Computed values

Within r²SCAN, O vacancy in amorphous In–Ga–Zn–O with a cation ratio In:Ga:Zn of 2:1:2 (sample #6, 161 atoms) (remark: a learned potential made the glass; not checked against measurements; the RPA puts such levels lower in energy) is found to have a thermodynamic (+2/0) level measured downwards from the conduction band minimum, with the site optimized separately for each charge state of -0.60 eV.
An O atom (bonded to 3 In; 3.82 Å from the defect) at interstitial H (charge -1; as a hydroxyl; nearest metals In at 2.6 Å, In at 2.7 Å, In at 3.0 Å, In at 3.1 Å and In at 3.2 Å) in In2O3 in the amorphous phase was studied in r²SCAN (remark: not checked against measurements; a learned potential made the glass; it may ionize in a larger cell; metals trap two of the electrons, and in HSE06 such forms are almost never as stable as charge +1; includes a lasting rearrangement of the glass; without the cell's charged background, about 0.2 eV higher per unit of positive charge; with the core hole its sign may differ), where its initial-state O 1s binding energy relative to the average for oxygen in the defect-free film equals -0.19 eV and its initial-state contribution to the O 1s binding energy shift, referenced to the same atom with no defect present equals 0.36 eV.
Within PBEsol, L12 Cu3Au (#221) is found to have a unit-cell parameter a of 3.713 Å. Experimentally, it has a = 3.75 Å (L1_2).
Within RPBE, a Si dangling bond backed by two Si and one Ge near the SiO2/Si0.5Ge0.5(001) interface, with the Si0.5Ge0.5 strained to Si (0.8 Å into the Si0.5Ge0.5 from interface 2, total charge 0, reaction: Si• + H2O → Si-OH + H) (remark: one path at one site in one model; the released atom ends up bonded, not free; not checked against measurements) is found to have an initial-state energy on the reaction path, measured from the bare neutral dangling bond and isolated H2O of 0.69 eV, a relative energy of the transition state (zero: separated neutral dangling bond and H2O gas molecule) of 1.74 eV and a relative energy of the final state (zero: separated neutral dangling bond and H2O gas molecule) of 0.14 eV.
Within harmonic transition-state theory on RPBE//rev-vdW-DF2, MoO(OH)Cl* → MoOCl* + OH* on the Mo/N-terminated β-Mo2N(001) surface is found to have a base-10 logarithm of the forward reaction rate constant in s⁻¹ at 200 °C of 7.1, a base-10 logarithm of the forward reaction rate constant in s⁻¹ at 300 °C of 8.1, a base-10 logarithm of the forward reaction rate constant in s⁻¹ at 400 °C of 8.8 and a log10(k_rev/s⁻¹) at 300 °C, per site at unit coverages of 9.8.
Within r²SCAN-D4//ωB97X-D3(BJ), gaseous WCl5(PMe3) (name: pentachloro(trimethylphosphine)tungsten) (remark: not checked against measurements) is found to have a vertical IE of 7.58 eV, an adiabatic ionization potential of 7.46 eV, a vertical first electron affinity of 2.55 eV, an EA_ad of 2.90 eV and a vertical photodetachment energy of the anion of 3.06 eV.
A surface Mg atom (bonded to 5 O; 2.2 Å below the adsorbate-free surface's top heavy atom) beside intact adsorbed ZrCl4 on bare (100) face of MgO (θ = 0.71 nm⁻²) was studied in PBEsol ΔSCF on r²SCAN+rVV10 geometries (remark: its lab check passed, but had no case like this; its calibration, in a metal, may not carry over; a bond of the surface opens), where its Mg 2p3/2 BE (vs. E_vac of the adsorbate-free surface, one-point calibration to experiment) equals 53.47 eV.
Within r²SCAN, the O atom (of those within 4 Å) whose 1s level changes most at an O vacancy (charge +2) in amorphous In-Zn-O with In:Zn = 1:5 (remark: such values missed their lab check; a learned potential made the glass; some sites include a lasting rearrangement of the glass) is found to have a mean absolute ¹⁷O NQCC (C_Q) of 8 oxygen sites of 2.43 MHz, a minimum magnitude of the ¹⁷O quadrupolar coupling constant C_Q over 8 sites of 1.51 MHz, a maximum absolute nuclear quadrupole coupling constant C_Q of oxygen-17 among 8 sites of 3.49 MHz, a 1σ variation over 8 sites in the unsigned ¹⁷O NMR quadrupolar coupling C_Q of 0.69 MHz, a ¹⁷O NMR quadrupolar coupling magnitude abs(C_Q), averaged over the 3 sites with 1 O–In and 3 O–Zn bonds each of 3.04 MHz and a size of the quadrupole coupling C_Q of ¹⁷O (mean over the 4 sites where it's bonded to 4 Zn) of 1.90 MHz.
An ordered monolayer of the phosphonic acid C11H25O3P (R-PO(OH)2 → RPO3H* + ½ H2, R = undecyl) on pristine (111) facet of Cu (molecular coverage 5.21 nm⁻², 2 per periodic cell) was studied in optB88-vdW on rev-vdW-DF2 geometries (remark: this kind of calculation missed its lab check; such changes were mostly too negative; noisy by about 0.05 eV), where its work-function modification Δϕ due to the coating equals -1.05 eV.
Within r²SCAN, Ti on Ta's site at the stacking fault on (0001) in TaSi2 (P6222) (with a shift of 1/6[2-1-10]) is found to have a Bader charge on Ti at the site closest to the fault plane of 1.27 e, a d_min(Ti–X) at the site nearest the fault plane, X = any neighboring atom of 2.61 Å, a Q_Bader(Ti), far from the fault of 1.27 e, a distance between Ti and its closest neighboring atom, far from the fault of 2.575 Å and a relaxation volume far from the fault of -1.2 Å^3.
the aqueous cleavage of the Ti-N bond of Ti(OOH)(OH)2-NHTi(OH)3 (a cluster model of titanium nitride in peroxide) by F⁻ (3 further explicit waters, etchant at 1 mol/L, a path on which the metal first binds the new group) was studied in ωB97M-V/SMD//B3LYP-D4 (remark: this method missed its lab check; includes the metal's uptake of water; the metal may hold too few waters; forms with a further bridge, which can be much lower, were left out), where its Gibbs free energy of the reactant complex relative to the separated reactants at 25 °C equals 11.6 kJ/mol, its ΔG_TS1 relative to the sum of the isolated reactants (Ti–F bond making, T = 25 °C) equals 33.1 kJ/mol, its intermediate free energy referenced to the free reactants (bond not yet broken, entering group other than water bonded to the metal, 25 °C) equals -24.1 kJ/mol, its Gibbs free energy of TS2 (Ti–N bond cleavage) relative to the separated reactants at 25 °C equals 2.8 kJ/mol and its ΔG of the product complex vs. separated reactants (25 °C) equals -52.8 kJ/mol.
4H-Ag (P63/mmc) (averaged over orientations, single crystal with fully diffuse surfaces) was studied in PBEsol + a Boltzmann size-effect model, where its 295 K resistivity of a 5 nm-thick film equals 8.61 μΩ-cm, its 295 K resistivity of a 10 nm-thick film equals 5.52 μΩ-cm, its 295 K resistivity of a 20 nm-thick film equals 3.78 μΩ-cm and its 295 K resistivity of a 50 nm-thick film equals 2.60 μΩ-cm.